Computed values

Sc₃Ru₂Co (space group Cmmm) was studied in GGA-PBEsol, where its E_f equals -0.46 eV per atom.